Co2Ni3Ag (P4/mmm), -0.75% biaxial strain in the (001) plane / HSE06 / density of states within about 0.2 eV of the Fermi level: 0.364 states/eV per atom / spin polarisation near the Fermi level: -39.24 % / largest spin moment on one atom: 2.145 μB / mean in-plane stress, positive in tension: -5.216 GPa
Sr<sub>4</sub>As<sub>2</sub>O (I4mm) / LDA (remark: doubtful: it includes the strain energy of another functional's geometry) / formation energy: -1.8 eV/atom
ZnTiO<sub>3</sub> (Cmc2<sub>1</sub>), [010] axis strained uniaxially by -1.5% / r²SCAN / static dielectric constant: 92 [experiment: unstrained ZnTiO3 (R-3): static permittivity = 19 (ceramic, at 10 GHz)]
Sc2Ni2Ge (Immm) / AM05 / density of states within about 0.2 eV of the Fermi level: 0.788 states/eV per atom